DFT results

With HISS, we obtain for tetragonal Al₂Os₂LaB (P4/mmm, No. 123) a calculated electronic band gap of 0.00 eV.
Calculations on trigonal PdPtTe₃S (P3m1, No. 156) with r²SCAN+D3(BJ) yield a calculated electronic band gap of 0.00 eV.
With DFT (r2SCAN), we obtain for tetragonal NiVBaP₂ (I4̄m2, No. 119) (+0.8% isotropic strain within the (110) plane) a calculated electronic band gap of 0.00 eV.
With hybrid DFT (HSE06), we obtain for rhombohedral Ag₃Ni₂ (R3̄m, No. 166) (with the lattice vectors of Pt₂Ag₃) a calculated electronic band gap of 0.00 eV.
With hybrid DFT (HSE06), we obtain for cubic TlIrHfMg (F4̄3m, No. 216) a calculated electronic band gap of 1.08 eV.
Calculations on Na2MnGeS4 (I-4) with HISS yield a calculated electronic band gap of 4.07 eV.
Calculations on monoclinic ordered Sn₀.₅Ge₀.₅S₀.₂₅Se₀.₇₅ (Pm, No. 6) (+1% isotropic strain within the (001) plane) with rVV10 yield a calculated electronic band gap of 0.76 eV.
With WC, we obtain for hexagonal YMg₆Ca (P6̄m2, No. 187) a calculated electronic band gap of 0.00 eV.
With AM05, we obtain for tetragonal ordered BaS₀.₅Se₀.₅ (P4/mmm, No. 123) a calculated electronic band gap of 2.09 eV.
With DFT (r2SCAN), we obtain for hexagonal Mn₂N (P6₃/mmc, No. 194) (2 GPa) a calculated electronic band gap of 0.00 eV.
Calculations on trigonal Be₅MgS₂Te₄ (P3m1, No. 156) (+3% uniaxial deformation along [0001], cell otherwise fixed) with DFT (r2SCAN) yield a calculated electronic band gap of 1.11 eV.
With DFT (r2SCAN), we obtain for tetragonal PbMgSSe (P4/mmm, No. 123) (with the lattice vectors of MgCdSSe) a calculated electronic band gap of 0.00 eV.
With hybrid DFT (HSE06), we obtain for cubic inverse perovskite Sr₃GeO a calculated electronic band gap of 0.25 eV.
Calculations on Ga3AlP2As2 (R3m) (+3% biaxial strain in the (11-20) plane) with DD-r²SCANH yield a calculated electronic band gap of 1.57 eV.
With r²SCAN+SOC, we obtain for hexagonal CuPdLa₂Ge₂ (P6̄m2, No. 187) (3 GPa) a calculated electronic band gap of 0.00 eV.
With DFT (PBEsol), we obtain for cubic PtScLiSi (F4̄3m, No. 216) a calculated electronic band gap of 1.28 eV.